1. Sn3GeO4 (P21): r2SCAN meta-GGA effective mass of electrons 0.36 mₑ
2. MnCdZn2O4 (Pm, no. 6): GGA-PBE average volume per atom 13.7 Å³ per atom
3. HfTiO4 (Cmmm, no. 65), using the GeTiO4 cell parameters: HSE06 hybrid DFT computed VBM–CBM gap 4.10 eV; vs experiment: HfTiO4 (orthorhombic, Pbcn): optical gap 3.42 eV (film, annealed, indirect allowed transition, XPS Hf:Ti 0.38:0.62, optical absorption)
4. B5P3As2 (R3m), +3% uniaxial strain along [0001]: GGA-PBEsol lattice constant a 3.262 Å, unit-cell edge length c 41.27 Å, ρ_calc 3.889 g/cm³, average nearest-neighbor distance 1.999 Å, minimum distance from P to its nearest neighbors 1.984 Å, largest P–ligand distance in the first coordination shell 2.006 Å
5. SrSnO3 (R-3, no. 148): PBE+D3 computed VBM–CBM gap 2.55 eV; vs experiment: SrSnO3 (perovskite, Pnma): optical gap 4.06 eV
6. Pb3HfTi2O9 (Pm): r2SCAN meta-GGA (remark: doubtful) effective mass of electrons 1.12 mₑ
7. Zr2Ag (I4/mmm, no. 139): DFT-LDA average DOS within approximately ±0.2 eV of the Fermi level 0.663 states/eV per atom, average vF 4.094 10⁵ m/s
8. C14 Laves phase TiFe2 (P6_3/mmc, no. 194): GGA-PBE lattice constant a 4.784 Å, unit-cell edge length c 7.776 Å, ρ_calc 6.877 g/cm³, average nearest-neighbor distance 2.505 Å; vs experiment: a = 4.78, c = 7.81 Å (C14 (MgZn2 type))
9. Ba4SrZr5O15 (Cmmm), +1.5% biaxial strain in the (001) plane: GGA-PBE average volume per atom 15.3 Å³ per atom
10. HfGeTiSiO8 (I-4m2), at 10 GPa: GGA-PBEsol effective mass of electrons 0.40 mₑ
11. CoCaCr4O8 (F-43m, no. 216): PET-OMat-S (machine-learned potential) (remark: not the ground state; without LO-TO splitting) highest Γ-point phonon frequency 686 1/cm
12. TiMoN2 (P-3m1), at 5 GPa: GGA-PBEsol lattice constant a 2.818 Å, unit-cell edge length c 5.510 Å, ρ_calc 7.531 g/cm³, average nearest-neighbor distance 2.118 Å, minimum distance from N to its nearest neighbors 2.103 Å, largest N–ligand distance in the first coordination shell 2.161 Å